We ran r²SCAN with HSE06 band edges on a C_N center in wurtzite aluminum nitride [P6_3mc, no. 186] (in the growth that favours it most) and found that its formation energy with Fermi level at valence band top (charge +3) is 1.21 eV, its formation energy with Fermi level at valence band top (charge +2) is 1.61 eV, its formation energy with Fermi level at valence band top (charge +1) is 1.31 eV, its formation energy with Fermi level at valence band top (charge 0) is 2.19 eV and its formation energy with Fermi level at valence band top (charge -1) is 4.09 eV.